DFT results

Within r2SCAN+rVV10, one H2 molecule in amorphous SiO$_2$ (densified) (one amorphous cell, at its Si8O8 ring bottleneck, nearest atom 1.92 Å from the center in the gas-free matrix, minimum penetrant–matrix distance H–O 2.18 Å) (remark: the glass is a bond-switching model) is found to have a hop length of 2.7 Å, a maximum net displacement of a glass atom in the jump over the barrier of 0.4 Å, a barrier height of that single hop above the higher of its two minima, at coarser numerical settings of 0.08 eV and a ΔE‡ for that one hop from the deeper to the shallower site (coarser settings) of 0.36 eV.
Within rev-vdW-DF2//r2SCAN+rVV10, the reaction [C4H9S]* + HfCp(NMe2)3 → NMe2* + [C4H9S]Hf(C5H5)(NMe2)2 (HfCp(NMe2)3 = (cyclopentadienyl)tris(dimethylamido)hafnium) at a full inhibitor layer of butanethiol (bound by BuSH → C4H9S* + ½ H2; 5.7 per nm²), less one molecule per cell, on bare Ru(0001) (1.57 nm² cell) (remark: not checked against measurements; from a constrained structure, not a true saddle) is found to have a TS energy relative to separated reactants of 4.75 eV and a barrier height measured from the adsorbed state of 5.35 eV.